DFT results

Crystal, Case, Theory, Remark, Shortest bond from adsorbate N to surface La [Å], "Shortest hydrogen bond (N-H···O, from the adsorbate's H to the acceptor) [Å]", Largest change in N-H bond length on adsorption [Å]
"HNMe2 adsorbed on hydroxylated hexagonal La2O3(0001), with 10.0 OH per nm²", associative (non-dissociative) adsorption at 0.83 nm⁻², r2SCAN+rVV10, "one of several forms of this termination; the surface is metastable, as it has a lower form; a bond of the surface opens", 2.87, 1.84, 0.018